Crystal & System & Functional & Remark & Mean optical permittivity \\
\hline
monoclinic (P21/c) Hf0.5Zr0.5O2 with Gd on 12.5% of the cation sites, Ce on 6.25% of the cation sites and compensating vacancies on 3.12% of the O sites & stress-free, one quasi-random Hf13Zr13Gd4Ce2O62 cell & r2SCAN+rVV10 & not checked against measurements & 4.73 \\
HfO$_2$ (polar orthorhombic, No. 29) doped with Y and Nb on 3.12% and 3.12% of the cation sites respectively & zero stress, one Hf$_{30}$YNbO$_{64}$ special quasirandom structure (SQS) & DFT-HSE06 & not checked against measurements & 4.45 \\
nickel-doped Hf$_{0.5}$Zr$_{0.5}$O$_2$, monoclinic P21/c polymorph, 9.38% cation-site substitution, 4.69% of O sites vacant as compensation & zero stress, one Zr$_{15}$Hf$_{14}$Ni$_3$O$_{61}$ special quasirandom structure (SQS) & DFT-r2SCAN & not checked against measurements & 4.64 \\
Y-Ta co-doped m-ZrO$_2$ (P21/c), 3.12 cat% Y and 3.12 cat% Ta & zero stress, one Zr$_{30}$YTaO$_{64}$ special quasirandom structure (SQS) & DFT-r2SCAN & not checked against measurements & 4.85 \\
Hf$_{0.5}$Zr$_{0.5}$O$_2$:Si (9.38 cat%) in the monoclinic P21/c phase & zero stress, one Zr$_{15}$Hf$_{14}$Si$_3$O$_{64}$ special quasirandom structure (SQS) & r2SCAN+rVV10 & not checked against measurements; the monoclinic phase is strongly distorted & 4.60 \\
monoclinic (P21/c) HfO2 with Lu on 12.5% of the cation sites and Ta on 12.5% of the cation sites & stress-free, one quasi-random Hf24Lu4Ta4O64 cell & DFT-PBEsol & not checked against measurements & 5.04 \\
tetragonal P42/nmc Hf$_{0.5}$Zr$_{0.5}$O$_2$ with La substituting 6.25% of the cation sites and charge-compensating vacancies on 1.56% of the O sites & epitaxially strained to the (001) plane of the polar phase at -1% biaxial strain, in its own lowest-energy orientation, single Hf$_{15}$Zr$_{15}$La$_2$O$_{63}$ SQS & DFT (LDA) & not checked against measurements & 5.35 \\
tetragonal P42/nmc ZrO$_2$ with Ga substituting 6.25% of the cation sites and charge-compensating vacancies on 1.56% of the O sites & epitaxially strained to the (111) plane of the polar phase at +2% biaxial strain, in its own lowest-energy orientation, single Zr$_{30}$Ga$_2$O$_{63}$ SQS & r2SCAN+rVV10 & not checked against measurements; the tetragonal cell is distorted, and is tetragonal only on average & 4.97 \\
In-Nb co-doped m-HfO$_2$ (P21/c), 6.25 cat% In and 6.25 cat% Nb & zero stress, one Hf$_{28}$In$_2$Nb$_2$O$_{64}$ special quasirandom structure (SQS) & DFT-PBEsol & not checked against measurements & 5.08 \\
tetragonal P42/nmc ZrO$_2$ with Mg substituting 3.12% of the cation sites and charge-compensating vacancies on 1.56% of the O sites & epitaxially strained to the (001) plane of the polar phase at -2% biaxial strain, in its own lowest-energy orientation, single Zr$_{31}$MgO$_{63}$ SQS & DFT-r2SCAN & not checked against measurements & 5.03 \\
polar o-HfO$_2$ with 6.25% of the cations replaced by Y and 1.56% of the O sites left vacant as compensation & zero stress, one Hf$_{30}$Y$_2$O$_{63}$ special quasirandom structure (SQS) & DFT-r2SCAN & not checked against measurements & 4.64 \\
Ge:ZrO$_2$, tetragonal P42/nmc, 6.25% cation-site substitution, dopants ordered into adjacent cation planes in turn perpendicular to the polar-phase b axis & fully relaxed Zr$_{30}$Ge$_2$O$_{64}$ supercell & r2SCAN+rVV10 & not checked against measurements & 5.05 \\